Simulation summary

a Si dangling bond (backed by three C) near the interface of SiO2 on the polar faces of 4H-SiC (0.8 Å into the 4H-SiC from interface 1, the Si face, (0001), of 4H-SiC against SiO2, total charge 0, reaction: Si• + NH3 → Si-NH2 + H) was studied in HISS (remark: one path at one site in one model; an end point may not be fully relaxed; more than one step, with one saddle converged; the path dips below its start; not checked against measurements), where its Ea,fwd equals 2.34 eV. the gas-phase reaction AlCl2(OEt) → AlCl2 + OEt was studied in r2SCAN-D4//PBE0-D3(BJ) (remark: not checked against measurements), where its bond dissociation enthalpy (BDE) at 298 K equals 440.0 kJ mol⁻¹. An O atom (bonded to 1 In, 1 Ga and 1 Zn; 2.55 Å from the defect) at an O vacancy holding one H (charge -1; as H on metal; the missing O was bonded to 1 Ga and 2 Zn; nearest metals Zn at 1.9 Å, Ga at 2.0 Å, Zn at 2.1 Å, Ga at 2.6 Å and Zn at 2.9 Å) in amorphous InGaZnO4 (a-InGaZnO4) was studied in r2SCAN meta-GGA (remark: such values missed their lab check; a learned potential made the glass; metals trap two of the electrons, and in HSE06 such forms are almost never as stable as charge +1; includes a lasting rearrangement of the glass), where its C_Q(¹⁷O) equals 4.64 MHz and its η (EFG) equals 0.74. Within HSE06-D3(BJ)//r2SCAN+rVV10, HfCl4 adsorbed on a full inhibitor layer of aniline (bound by aniline + OH* → C6H6N* + H2O; 3.9 per nm²) on a-Ta2O5 (4.7 OH/nm²) (1.27 nm² surface unit cell) (remark: not checked against measurements; one patch of a glass that a learned potential made; the slab has a lower form) is found to have a molecular adsorption energy (negative if bound) of -0.73 eV. Within r2SCAN meta-GGA, a two-dimensional GeSe monolayer with the SnS-type lattice (at -2% biaxial strain, in a form with the cell's two metals shifted opposite ways, on the polar form's lattice) (remark: not checked against measurements; the gap closes away from the polar form, so it's sensitive to the k-mesh) is found to have a relative energy (polar phase set to zero) of 236.36 meV per 4-atom cell. Within r2SCAN+rVV10, the reaction [C4H7O]* + HfCp(NMe2)3 → NMe2* + [C4H7O]Hf(C5H5)(NMe2)2* (HfCp(NMe2)3 = (cyclopentadienyl)tris(dimethylamido)hafnium) at a full inhibitor layer of butanal (bound by butanal → C4H7O* + ½ H2; 3.8 per nm²), less one molecule per cell, on bare Ru(0001) surface (1.57 nm² surface unit cell) (remark: not checked against measurements) is found to have an energy change of reaction from isolated reactants to adsorbed products of -1.42 eV. the loss of one H atom from adsorbed CCHCHO to the Ir(111) surface, leaving CCHCO* and H* was studied in rev-vdW-DF2, where its TS C···H distance (bond cleavage) equals 1.46 Å, its absolute value of the transition-state imaginary frequency, frozen slab equals 437 cm⁻¹, its net charge on the adsorbate at the saddle point (Bader partitioning) equals -0.42 e and its ZPE correction to Ea,fwd equals -0.15 eV. Within r2SCAN+rVV10, a 6-atom Bi cluster adsorbed on H-passivated Si(100)-2×1, one H bonded to every dimer atom (lowest in energy among the flat-lying isomers) (remark: the flat form isn't level) is found to have a d_min(Bi-Bi) in the cluster of 2.85 Å, a shortest bond length to surface H of 3.15 Å, a net atomic charge summed over the cluster, Bader method of 0.13 e, a ms of the cluster (Hirshfeld, net) of 0.2 μB and an adhesion energy of the cluster to the support, without cluster relaxation energy (positive = attractive) of 0.84 eV. Within transition-state theory on ωB97M-V//r2SCAN+rVV10, the reaction [C6H5S]* + MoO2Cl2 → Cl* + [C6H5S]MoO2Cl at a full inhibitor layer of benzenethiol (bound by PhSH + NH2* → C6H5S* + NH3; 3.4 per nm²), less one molecule per cell, on non-crystalline Si3N4 with 4.3 surface NH2 and 4.3 surface NH per square nanometer (in-plane cell area 1.16 nm², pressure of the gas 10 Pa) (remark: not checked against measurements; its edge-sharing tetrahedra may be unusually reactive; one patch of a glass that a learned potential made; the slab has a lower form; with estimated vibrations) is found to have a decadic logarithm of the rate coefficient in s⁻¹ for reaction out of the adsorbed state at 400 °C of -3.8. Mn_Al at the Σ5 (310)[001] STGB of CsCl-type IrAl (one solute per 0.85 nm² of boundary area) was studied in DFT (PBEsol) (remark: not checked against measurements), where its free-surface minus interface segregation energy per solute atom (Rice-Wang, negative = embrittling), with the most stable site on either fracture surface equals 0.36 eV. Within DLPNO-CCSD(T)/CBS//B3LYP-D4 plus ωB97M-V/SMD solvation, the reaction of Si(NH2)2(OH)-NH2 (SiN cluster model) with liquid water to break the Si-N bond (+3 explicit H2O, pure H2O, associative, not the lowest path found) (remark: this method missed its lab check; ωB97M-V's Si-N barriers are far below those from measured etch rates) is found to have a Gibbs energy of activation at 25 °C taken as the largest increase from the reactants or any preceding minimum of 70.8 kJ mol⁻¹. The reaction SiH2Cl2(g) → SiH2Cl* + Cl* (dissociative adsorption) at the two atoms of one dimer (bare Si and bare Si) on otherwise H-covered Si(001)-2×1, with one Sn atom just under the site (2.36 nm² cell) was studied in HSE06-D3(BJ)//r2SCAN+rVV10 (remark: r2SCAN+rVV10 missed its lab check on barriers), where its ΔE‡ (from the adsorbed state) equals 0.02 eV, its saddle-point energy relative to the separated reactants equals -0.52 eV, its activation energy of the reverse reaction equals 2.00 eV and its overall energy barrier (largest rise from any state to a later one) equals 0.02 eV. Within r2SCAN+rVV10, atomic H adsorbed on amorphous Si2N2O with 1.7 NH2, 3.4 OH and 3.4 NH per nm² (areal density of adsorbates: 0.85 nm⁻²) (remark: one small patch, and a learned potential made the glass; the surface is metastable, as it has a lower form) is found to have an energy cost of deforming the surface to its adsorbed geometry of 0.01 eV, an adsorbate-surface interaction energy E_int at the adsorbed geometry of -0.18 eV, a non-local van der Waals contribution to the adsorption energy of -0.05 eV, a change in vibrational zero-point energy (ZPE) due to adsorption of 0.05 eV and a highest adsorbate harmonic frequency of 399 cm⁻¹. initially bare RuAl(110), after adsorbing 4.0 H per nm² (1.00 nm² cell) was studied in r2SCAN+rVV10 (remark: r2SCAN+rVV10's magnetism here may be an artefact), where its mean net atomic charge (Bader) before modification, surface Ru that gains 1 added H neighbours equals -1.83 e, its ⟨q_Bader⟩ after modification, surface Ru coordinated by 1 added H equals -1.69 e, its initial mean bond distance to back-bonded Al neighbours, intact bonds, for surface Ru that takes up 1 added H equals 2.577 Å and its ⟨d(Ru–Al)⟩ of the intact back bonds after modification for surface Ru bonded to 1 of the added H atoms equals 2.588 Å. Within LAK, Ba3Pb5 in Cmcm (r²SCAN geometry, b < a < c setting) is found to have an areal ballistic conductance for transport normal to the (001) plane of 0.205 ×10¹⁵ S/m², an areal ballistic conductance for transport normal to the (100) plane of 0.171 ×10¹⁵ S/m², an areal ballistic conductance for transport normal to the (010) plane of 0.202 ×10¹⁵ S/m², an areal ballistic conductance for transport normal to the (110) plane of 0.197 ×10¹⁵ S/m², an areal ballistic conductance for transport normal to the (101) plane of 0.184 ×10¹⁵ S/m² and an areal ballistic conductance for transport normal to the (011) plane of 0.206 ×10¹⁵ S/m². Within harmonic transition-state theory on rev-vdW-DF2, the surface reaction MoO(ads) → Mo(ads) + O(ads) on Mo(110) (remark: this method missed its lab check on barriers) is found to have a 200 °C forward rate constant, log10(k/s⁻¹) of 10.4, a 300 °C forward rate constant, log10(k/s⁻¹) of 10.7, a 400 °C forward rate constant, log10(k/s⁻¹) of 11.0 and a 300 °C reverse rate constant per site at unit coverages, log10(k/s⁻¹) of 6.6.